Computed values

compound; symmetry; functional; electron effective mass [m_e]
NaLiZnSe2; P3m1; GGA-PBEsol; 0.13